Compound, Symmetry, System, Functional, Remark, Result
ScInSe₂Te, "R3m, No. 160", -, DFT-PBE, doubtful: it includes the strain energy of another functional's geometry, formation energy from the elements -0.93 eV atom⁻¹
Sb₃GaSe₄Te₂, -, 2D form, RPBE+D3, doubtful, CBM depth below vacuum 4.36 eV
GaYO₃, "R3̄c, No. 167", on the lattice of GaInO3, DFT-PBE, -, CBM effective mass 0.50 m_e
lanthanum lutetium oxide, "P3m1, No. 156", +3% biaxial strain in the (0001) plane, MACE-MPA-0+D3(BJ) (machine-learned potential), -, cell volume per atom 14.6 Å³/atom
matlockite (PbFCl), -, -, SevenNet-l3i5 (machine-learned potential), -, polycrystalline shear modulus in the Voigt-Reuss-Hill approximation 15.04 GPa; E_Hill 40.11 GPa; elastic tensor component C11 68.96 GPa; elastic tensor component C12 31.10 GPa; elastic tensor component C13 31.42 GPa; elastic tensor component C33 44.26 GPa
KMoS₂, "P1̄, No. 2", +1% uniaxial strain along [100], SevenNet-l3i5 (machine-learned potential), doubtful, total energy per atom referenced to zero strain 0.473 meV atom⁻¹; applied uniaxial stress (σ > 0 for tension) 0.773 GPa
Al₂SbBi, "P4mm, No. 99", -, PBE+D3(BJ), -, computed bandgap energy 0.00 eV
Cr3Si-type Mo₃Os, -, -2.4% biaxial strain in the (001) plane, PET-OMat-S (machine-learned potential), without LO-TO splitting, highest optical phonon frequency at Γ 303 cm⁻¹